DFT results

formula	space group	theory	remark	energy of mixing from Nb2TaW6 and Nb2TaMo6 in the C2/m structure [meV/atom]
Nb-Ta-Mo-W compound Nb2TaMo5W	Cm, No. 8	r²SCAN+D3(BJ)	doubtful: it includes the strain energy of another functional's geometry	-4.075